DFT results

[GGA-PBE] hcp Au (space group P63/mmc): lowest ω_opt(Γ) (< 0 if imaginary) = 34.55 cm-1
[PW91] rutile SnO2 (space group P42/mnm): lowest ω_opt(Γ) (< 0 if imaginary) = 44.86 cm-1
[AM05] hexagonal Li3N (space group P6/mmm), +0.5% biaxial strain in the (0001) plane: lowest ω_opt(Γ) (< 0 if imaginary) = -71.49 cm-1
[rigid-ion Morse (force field)] Mg2SiO4 (space group Fd-3m), +3.6% shear strain between [001] and [110]: lowest ω_opt(Γ) (< 0 if imaginary) = 220.9 cm-1
[PET-OMat-S (machine-learned potential)] Hf2Zr3C5 (space group R-3m): lowest ω_opt(Γ) (< 0 if imaginary) = 94.74 cm-1
[PBE+D3(BJ)] rhombohedral NaHF2 (space group R-3m) (remark: doubtful): lowest ω_opt(Γ) (< 0 if imaginary) = 158.1 cm-1
[PET-OMat-S (machine-learned potential)] Li6BSi2 (space group P-62m): lowest ω_opt(Γ) (< 0 if imaginary) = -100.9 cm-1
[GFN1-xTB (tight binding)] zinc-blende InP (space group F-43m), -0.75% uniaxial strain along [110]: lowest ω_opt(Γ) (< 0 if imaginary) = 333.6 cm-1
[Stillinger-Weber (force field)] Hg2Zn2SeTe3 (space group Pm): lowest ω_opt(Γ) (< 0 if imaginary) = 31.65 cm-1
[PET-OMat-S+D3(BJ) (machine-learned potential)] rhombohedral AgLiCl2 (space group R3m): lowest ω_opt(Γ) (< 0 if imaginary) = 29.93 cm-1
[GGA-PBE] rhombohedral Nb2LiKO6 (space group R3) (remark: doubtful): lowest ω_opt(Γ) (< 0 if imaginary) = 15.34 cm-1
[DFT-LDA] trigonal InAgAsCl (space group P3m1): lowest ω_opt(Γ) (< 0 if imaginary) = 26.22 cm-1